First-principles data

G₀W₀@HSE06 with spin-orbit coupling predicts that MgTa2N3 in P63/mcm has a signed inversion gap at the G0W0 level (negative when bands are inverted) of -0.04 eV and a G0W0 class margin of 0.04 eV.

hybrid DFT (HSE06) gives Pb₆S₅ in C2/m, no. 12 a computed VBM–CBM gap of 0.00 eV.